Simulation summary

Calculations on RbPt3Bi2 (#139) (element: Pt) with r2SCAN yield an average Pt 4f7/2 screening shift of 0.63 eV.